| Formula | Symmetry | Functional | Result |
|---|---|---|---|
| Mg3Zn2O5 | R-3m | MS0 | average volume per atom 9 Å³/atom |
| K₂LaBiTe₄ | P2/m | hybrid DFT (HSE06) | calculated energy band gap 2.1 eV |